{"formula": "zinc-blende AlP", "sg": "F4̄3m", "case": "biaxial ε_∥ = -1%, (001) plane", "xc": "GW (G0W0 from PBE)", "computed minimum direct band gap [eV]": 4.238, "observed": "unstrained AlP (F-43m): smallest direct gap 3.62 eV"}